{"formula": "ZrTiTe4", "sg": "C2/m", "case": "at 1 GPa", "xc": "rVV10", "DOS within ~0.2 eV of EF [states/eV per atom]": 0.410}
{"formula": "Sn5Si2C", "sg": "P3m1", "xc": "PBEsol", "DOS within ~0.2 eV of EF [states/eV per atom]": 0.270, "Voigt–Reuss–Hill shear modulus [GPa]": 26.05, "aggregate Young's modulus Y (VRH) [GPa]": 67.74, "stiffness matrix element C11 [GPa]": 85.84, "stiffness matrix element C12 [GPa]": 42.04, "stiffness matrix element C13 [GPa]": 32.25}
{"formula": "WIr2", "sg": "Cmcm", "case": "on the lattice of WNi2", "xc": "HISS", "DOS within ~0.2 eV of EF [states/eV per atom]": 0.360}
{"formula": "rhombohedral GaTi2N", "sg": "R-3m", "case": "under 20 GPa", "xc": "rev-vdW-DF2", "DOS within ~0.2 eV of EF [states/eV per atom]": 0.348, "Fermi velocity averaged over the Fermi surface [10⁵ m/s]": 3.800}
{"formula": "orthorhombic AlV5", "sg": "Cmmm", "case": "under 10 GPa", "xc": "HSE06", "DOS within ~0.2 eV of EF [states/eV per atom]": 0.562}
{"formula": "hexagonal Sn2InNi3", "sg": "P6/mmm", "case": "+3% equibiaxial strain in (0001), other strain components zero", "xc": "SG4", "DOS within ~0.2 eV of EF [states/eV per atom]": 0.385, "E(ε) − E(0) [meV per atom]": 25.49, "avg. in-plane stress (+ = tension) [GPa]": 7.564}
{"formula": "cubic BiRu2Mn", "sg": "Fm-3m", "case": "fixed MnRu2Sb cell", "xc": "r2SCAN+rVV10", "DOS within ~0.2 eV of EF [states/eV per atom]": 0.620, "Fermi velocity averaged over the Fermi surface [10⁵ m/s]": 3.382, "spin polarisation in the vicinity of the Fermi level [%]": 86.27, "largest local spin magnetic moment μ_spin [Bohr magnetons]": 3.798}
{"formula": "monoclinic Zr4CN3", "sg": "P2/m", "xc": "WC", "DOS within ~0.2 eV of EF [states/eV per atom]": 0.290}
{"formula": "tetragonal AgZn2BaGe", "sg": "I4mm", "case": "fixed BaMg2AgGe cell", "xc": "r2SCAN", "DOS within ~0.2 eV of EF [states/eV per atom]": 0.406, "Drude plasma energy ħω_p averaged over directions [eV]": 4.287, "ħω_p,ab [eV]": 4.305, "intraband plasma frequency ωp (E ∥ c) [eV]": 4.251, "(ρλ)_avg over directions [10⁻¹⁶ Ω m²]": 18.48, "basal-plane ρλ [10⁻¹⁶ Ω m²]": 17.23}
{"formula": "tetragonal Pt3Ti", "sg": "I4/mmm", "xc": "revTPSS", "DOS within ~0.2 eV of EF [states/eV per atom]": 0.596, "Fermi velocity averaged over the Fermi surface [10⁵ m/s]": 3.384}
{"formula": "orthorhombic Bi4YLa3", "sg": "Cmmm", "xc": "r2SCAN+SOC", "DOS within ~0.2 eV of EF [states/eV per atom]": 0.139}
{"formula": "WZrSi2", "sg": "Imm2", "xc": "rMS-RPBEl", "DOS within ~0.2 eV of EF [states/eV per atom]": 0.356, "Fermi velocity averaged over the Fermi surface [10⁵ m/s]": 5.453}
{"formula": "tetragonal In2Ni3W", "sg": "P4/mmm", "case": "fixed WNi3Mg2 cell", "xc": "MS0", "DOS within ~0.2 eV of EF [states/eV per atom]": 0.642}
{"formula": "full-Heusler GaMnCo2", "case": "uniaxial strain ∥ [110]: +1.6%, transverse dimensions constant", "xc": "r2SCAN", "DOS within ~0.2 eV of EF [states/eV per atom]": 0.729, "Fermi velocity averaged over the Fermi surface [10⁵ m/s]": 2.265, "spin polarisation in the vicinity of the Fermi level [%]": 6.50, "largest local spin magnetic moment μ_spin [Bohr magnetons]": 3.046, "E(ε) − E(0) [meV per atom]": 3.444, "uniaxial stress (+ tensile, − compressive) [GPa]": 5.447, "observed": "unstrained GaMnCo2 (L21, Fm-3m): ordered moment = 3 μB (for Mn)"}
{"formula": "orthorhombic CuRu4Ti3", "sg": "Pmmm", "xc": "r2SCAN", "DOS within ~0.2 eV of EF [states/eV per atom]": 0.632}
{"formula": "tetragonal CuInAsO4", "sg": "I-4", "xc": "PBEsol+U", "DOS within ~0.2 eV of EF [states/eV per atom]": 0.251}
{"formula": "tetragonal RuTaBaAs2", "sg": "I-4m2", "xc": "r2SCAN", "DOS within ~0.2 eV of EF [states/eV per atom]": 0.505, "Drude plasma energy ħω_p averaged over directions [eV]": 2.977, "ħω_p,ab [eV]": 3.550, "intraband plasma frequency ωp (E ∥ c) [eV]": 1.177, "(ρλ)_avg over directions [10⁻¹⁶ Ω m²]": 21.18, "basal-plane ρλ [10⁻¹⁶ Ω m²]": 15.25}
{"formula": "L12 Ir3Ti", "xc": "MS2", "DOS within ~0.2 eV of EF [states/eV per atom]": 0.647, "Fermi velocity averaged over the Fermi surface [10⁵ m/s]": 4.851}
{"formula": "rhombohedral Ga4AlAsBi4", "sg": "R3m", "case": "fixed Ga4AlAsSb4 cell", "xc": "HSE06", "DOS within ~0.2 eV of EF [states/eV per atom]": 0.032}
{"formula": "orthorhombic VZrHf2N4", "sg": "Pmm2", "case": "fixed Hf2ZrTaN4 cell", "xc": "BLYP", "DOS within ~0.2 eV of EF [states/eV per atom]": 0.484}
{"formula": "PtAlSi", "sg": "F-43m", "case": "on the lattice of PtGaSi", "xc": "r2SCAN", "DOS within ~0.2 eV of EF [states/eV per atom]": 0.314, "Fermi velocity averaged over the Fermi surface [10⁵ m/s]": 9.711, "Drude plasma energy ħω_p averaged over directions [eV]": 7.165, "(ρλ)_avg over directions [10⁻¹⁶ Ω m²]": 10.35}
{"formula": "orthorhombic Ni2Nb", "sg": "Immm", "case": "+2.4% (001) biaxial strain", "xc": "r2SCAN+rVV10", "DOS within ~0.2 eV of EF [states/eV per atom]": 0.690, "Fermi velocity averaged over the Fermi surface [10⁵ m/s]": 3.795, "E(ε) − E(0) [meV per atom]": 15.86, "avg. in-plane stress (+ = tension) [GPa]": 8.170}
{"formula": "trigonal Al2Ga2N3P", "sg": "P3m1", "case": "uniaxial strain ∥ [1-100]: +2.4%, transverse dimensions constant", "xc": "MGGAC", "DOS within ~0.2 eV of EF [states/eV per atom]": 0.030}
{"formula": "hexagonal TiBaAs2", "sg": "P6_3/mmc", "xc": "TM", "DOS within ~0.2 eV of EF [states/eV per atom]": 0.272}